Simulation summary

With r²SCAN+rVV10, we obtain for the reaction O-Mo(NtBu)2(NMe2)* + H2S → O-Mo(NtBu)2(SH)* + HNMe2 (co-reactant's ligand exchange; following O-H* + Mo(NtBu)2(NMe2)2 → O-Mo(NtBu)2(NMe2)* + HNMe2; the grafted Mo is bonded to one O of the surface) on α-cristobalite SiO2(101) with 4.9 single silanols per nm² (1.63 nm² cell) a Mo-S bond length of the newly formed bond in the product of 2.37 Å and a H-O bond length of the newly formed bond in the product of 0.96 Å.